Calculated properties

Formula & Symmetry & System & Method & E_surf [J/m²] \\
\hline
TiPo & P63/mmc & (11-20) surface, 9.3 Å film & PBEsol & 0.79 \\